Calculated properties

Crystal & Space group & System & Method & Remark & Result \\
\hline
GaN (gallium nitride) & - & P–F defect pair (P_N–Fᵢ), spin-polarized, total moment 0 μB at charge state +3 and 1 μB at charge state +2, not the lowest-energy structure but a metastable one at charge state +2 & r²SCAN + one-dimensional multiphonon theory with HSE06 coupling & it has rearranged away from the named sites; one charge is never the lowest (negative U); the repulsion is overstated; such values missed their lab check badly, and real capture can be far faster & direct NMP hole capture cross section, 300 K, charge state +2 4e-22 cm² \\
rock salt Al0.67Sc0.33N with C on 2.08% of the anion sites and O on 2.08% of the anion sites & - & σ = 0, single SQS configuration, Al₃₂Sc₁₆CN₄₆O & DFT-PBEsol & the same calculation in r2SCAN+rVV10 missed its lab check & total energy relative to the wurtzite structure 32.8 meV per formula unit \\
reaction SiH3CH3* → CH3* + SiH3* on Si-terminated CoSi2(111) precovered with 4.0 (Cp) per nm² & - & supercell area of 1.49 nm² & RPBE//rev-vdW-DF2 & the layer has a lower arrangement that the search missed; the barrier may be too high, as the path starts above the reactants' lowest state; a structure isn't fully relaxed; the barrier may be too low, as DFT didn't follow the whole path; the reactant is unbound in this method, so this means little & energy barrier for the surface reaction from the adsorbed initial state 3.07 eV \\
GaSb (F-43m) with 6.25% of the Sb atoms replaced by Se (1.1×10²¹ cm⁻³) & - & ordered doping with neutral centers, lattice parameters constrained to undoped r2SCAN+rVV10 values, excluding spin-orbit coupling & TASK on r²SCAN geometries & the same calculation in HSE06 missed its lab check; the sampled k-points may miss some valleys & optical gap widening in a charged cell of the undoped host with as many extra electrons and a uniform positive background 0.744 eV; optical effective mass of the undoped host with the same number of electrons added in a jellium background 0.202 m_0; intraband plasma frequency of the pure host at equal electron doping with a homogeneous neutralizing background 2.74 eV \\
reaction Al(C₂H₅)* → Al* + C₂H₅* on Al-terminated Ni₂Al₃(101̄1) & - & - & harmonic transition-state theory on optB88-vdW//rev-vdW-DF2 & the same calculation in rev-vdW-DF2 missed its lab check on barriers; the barrier may be too low, as DFT didn't follow the whole path & lg(k_fwd/s⁻¹) at 200 °C 5.0; lg(k_fwd/s⁻¹) at 300 °C 6.3; lg(k_fwd/s⁻¹) at 400 °C 7.3; log10 kb (s⁻¹ per site, unit coverages) at 300 °C 3.9 \\
α-quartz SiO2 & P3221 & C on Si's site next to interstitial K, charge 0, spin 1/2, about C1 symmetry, nucleus: K with 7 O at 2.35 to 2.80 Å and 1 C at 3.04 Å, part of the defect, 3.04 Å from the atom with the most spin & PBEsol on HSE06 geometries & the isotropic part lacks core polarization & ³⁹K isotropic hyperfine coupling constant A_iso 4.86 MHz; anisotropic ³⁹K hyperfine constant b (A∥ = a + 2b) 0.28 MHz \\
a shorted capacitor of polar (Pca21) Hf0.5Zr0.5O2 (001) between Ti-ended TiN(111) electrodes & - & 8 cation planes thick, ordered alloy, rock-salt TiN strained to fit the film, abrupt single-domain model, polarization counted from cubic fluorite, with 1/2 H added for each outermost cation at its top interface, at the bottom electrode & spin-polarized r²SCAN+rVV10 on geometries relaxed without spin & the same calculation in r2SCAN+rVV10 missed its lab check; includes any change in the interface's bonding & ΔφBn on switching P from pointing toward the electrode to pointing away from it 0.60 eV \\
amorphous In-Ga-Zn oxide (In:Ga:Zn = 5:1:6) & - & O atom (neighbours Ga at 1.86 Å (which has 4 O), Zn at 2.01 Å (4 O), Zn at 2.04 Å (4 O), In at 2.23 Å (4 O); 3.32 Å from the defect) at an O vacancy with one H 3.3 Å away (charge -1; as H on metal; the missing O was bonded to 2 In and 2 Zn; the metals nearest to the vacant site are In at 1.6 Å, Zn at 1.8 Å, Zn at 2.0 Å, Zn at 2.3 Å and Zn at 3.6 Å) & LAK ΔSCF on r²SCAN geometries & not checked against measurements; a learned potential made the glass; it may ionize in a larger cell; metals trap two of the electrons, and in HSE06 such forms are almost never as stable as charge +1; without the cell's charged background, about 0.2 eV higher per unit of positive charge & O 1s chemical shift in binding energy, referenced to the average of all O sites in the defect-free film 0.28 eV \\
SrF₂ (111) surface & - & reaction Sr* + 2 F* + Ga(NMe2)3(g) → Sr vacancy + SrF(NMe2)(g) + GaF(NMe2)2(g) at a top Sr atom (originally bonded to 7 F), 1.29 nm² supercell & ωB97M-V//r²SCAN+rVV10 & r2SCAN+rVV10 missed its lab check on which materials etch & overall reaction energy per atom removed 7.88 eV \\
amorphous In-Ga-O with In:Ga = 2:1 & - & O atom (neighbours Ga at 2.07 Å (which has 5 O), In at 2.15 Å (6 O), In at 2.23 Å (5 O), In at 2.30 Å (6 O)), quenched sample no. 5, free of defects & HSE06 ΔSCF on r²SCAN geometries & not checked against measurements; a learned potential made the glass & O 1s chemical shift in binding energy, referenced to the average of all O sites in the defect-free film 0.20 eV \\
sinoite (disilicon dinitride oxide) & - & Ni hopping between interstitial positions, path: the lowest for long-range travel along one line, charge 0 & DFT-HSE06 & a rival form or path lies close; not checked against measurements & lowest principal component of the activation elastic dipole tensor, transition state minus the orientation average of the ground state (positive if the crystal expands) 1.2 eV; ΔP2 (ΔP1 ≤ ΔP2 ≤ ΔP3), principal values of the saddle-point elastic dipole minus the orientation-averaged ground-state dipole, positive = expansive 2.4 eV; ΔP_max, largest principal elastic dipole of the transition state after subtracting the orientation-averaged ground-state dipole (positive for dilatation of the crystal) 4.8 eV \\
the gas-phase protolysis AlH(CH3)2 + CH3SH → Al(CH3S)(CH3)2 + H2 & - & - & CCSD(T)//ωB97X-D3(BJ) & - & enthalpy change from reactants to products at 298 K -101.5 kJ/mol \\